Computed values

1. GaSb₁₅Br₄₈ (#8), (31-1) slab: r²SCAN+rVV10 surface energy σ 0.2 J m⁻²
2. Mn2Fe21B6 (Fm-3m), (100) surface: DFT-r2SCAN surface energy σ 2.6 J m⁻²